Simulation summary

With DFT-PBEsol, we obtain for a single Cu adatom on Ru(0001) with Mg in a quarter of its top layer (remark: the added element's arrangement is assumed) a distance to the nearest Ru atom (at the easiest hop's saddle) of 2.32 Å, a height above the clean surface's outermost atom (at the easiest hop's saddle) of 1.53 Å, a Bader charge (at the easiest hop's saddle) of -0.17 e and a magnitude of its Hirshfeld spin moment (at the easiest hop's saddle) of 0.00 μB. With DFT-r2SCAN, we obtain for an O atom (bonded to 2 Ga and 1 Zn; 2.47 Å from the defect) at an O vacancy holding one H (charge -1; as H on metal; the missing O was bonded to 1 In, 2 Ga and 1 Zn; nearest metals Ga at 1.6 Å, In at 1.8 Å, Ga at 2.1 Å, Zn at 2.6 Å and Zn at 3.6 Å) in amorphous 1:2:1 indium-gallium-zinc oxide (remark: such values missed their lab check; a learned potential made the glass; metals trap two of the electrons, and in HSE06 such forms are almost never as stable as charge +1) a quadrupole coupling C_Q of ¹⁷O of 5.00 MHz and a field-gradient asymmetry η of 0.45. Calculations on the gas-phase reaction WF5(NCO) → WF5 + NCO with PBE0-D3(BJ) yield a W-N distance to the leaving ligand in the reactant of 1.921 Å, a total Wiberg-Mayer bond order to the leaving ligand of 0.92, a relaxed force constant of the bond that breaks of 423 N/m, a Bader charge on the leaving ligand in the reactant of -0.46 e and an electronic dissociation energy to unrelaxed fragments of 480 kJ/mol. Calculations on an O atom (bonded to 1 In, 1 Ga and 1 Zn at 1.81 to 2.05 Å) in low-density amorphous structure of InGaZnO$_{4}$ at 4.75 grams per cubic centimetre (undefected host, quenched structure no. 8) with HSE06 on r²SCAN geometries (remark: such values missed their lab check; a learned potential made the glass) yield a quadrupole coupling C_Q of ¹⁷O of 6.20 MHz. Calculations on the reactant complex of the gas-phase ligand exchange ZnCl2 + Al(C2H5)3 → Zn(C2H5)Cl + Al(C2H5)2Cl (singlet) with ωB97X-D3(BJ) yield a Zn-Cl distance (bond that the reaction breaks) of 2.19 Å, a Zn-Cl Mayer bond order (bond that the reaction breaks) of 0.82, a Al-C distance (bond that the reaction breaks) of 1.99 Å, a Al-C Mayer bond order (bond that the reaction breaks) of 0.96, a Zn-C distance (bond that the reaction forms) of 3.33 Å and a Zn-C Mayer bond order (bond that the reaction forms) of 0.00. With optB88-vdW//rev-vdW-DF2, we obtain for the elementary step WI$_{3}$* + * → WI$_{2}$* + I* on tetragonal WSi$_{2}$(112) with Si termination (remark: this method puts whole depositions too far uphill) a reaction energy (each species adsorbed separately) of -0.19 eV. Calculations on the Ti$_\text{Si}$-Va$_\text{N}$ complex in beta-Si$_{3}$N$_{4}$ (charge 0, spin 1/2, on the N site with 3 Si at a mean 1.73 Å, about Cs symmetry, nucleus: Si with 4 N at 1.71 to 1.74 Å, 3.17 Å from the atom with the most spin, mean of 2 alike) with PBEsol on HSE06 geometries (remark: the isotropic part lacks core polarization) yield an isotropic ²⁹Si hyperfine coupling a of -9.33 MHz and an axial ²⁹Si hyperfine coupling b (A∥ = a + 2b) of -0.36 MHz. Calculations on N-for-O substitution in the TiN(001)/a-Al$_{2}$O$_{3}$/TiN(001) stack (excess O: 5.2 nm⁻²) (interface #1, 1.9 Å from the electrode's outermost atomic layer, first shell of 2 Al and 1 Ti, 8.6×10¹³/cm²) with DFT-PBEsol (remark: one site in one model; only its sign was checked against measurements) yield a shift of the electron barrier (positive if the effective work function rises) of 0.04 eV. With DFT-PBEsol, we obtain for the Σ59(553)[1-10] symmetric tilt GB in fcc Al (remark: not checked against measurements) a work of separation of 1.65 J/m². Calculations on Si/Ti-terminated Ti$_{5}$Si$_{3}$(0001) with adsorbed SiF$_{2}$ with RPBE//rev-vdW-DF2 (remark: the same calculation in rev-vdW-DF2 missed its lab check; the program warned about an electronic state) yield an adsorption energy (negative if bound) of -1.95 eV and a formation energy (against HF(g), SiH4(g) and H2(g)) of -2.83 eV. Calculations on trihydrido(trimethylamine)aluminium adsorbed on methylated a-SiO$_{2}$ (SiOCH model) with 2.8 Si-CH$_{3}$ and 1.4 OH per nm² (lateral cell area: 1.45 nm²) with HSE06-D3(BJ)//r²SCAN+rVV10 (remark: not checked against measurements; one patch of a glass that a learned potential made; the slab may have a lower form) yield a molecular adsorption energy (negative if bound) of -0.87 eV. With r²SCAN ΔSCF on r²SCAN+rVV10 geometries, we obtain for a C atom (in C2H6N; bonded to 3 H and N; one of 2 alike) of reacted ZrCp(NMe2)3 (split into C9H17N2Zr (on Ir) and C2H6N (on Ir)) on pristine Ir(111) (surface coverage 0.98 nm⁻²) (remark: not checked against measurements; other products may be lower) a core-level C 1s binding-energy shift (relative to C bonded to 3 H and N in gaseous ZrCp(NMe2)3, after adding the adsorbate-free surface's work function) of -0.03 eV, an initial-state part of the C 1s shift (relative to C bonded to 3 H and N in gaseous ZrCp(NMe2)3, after adding the adsorbate-free surface's work function) of 2.26 eV and a final-state (screening) part of the C 1s shift (relative to C bonded to 3 H and N in gaseous ZrCp(NMe2)3, after adding the adsorbate-free surface's work function) of -2.29 eV.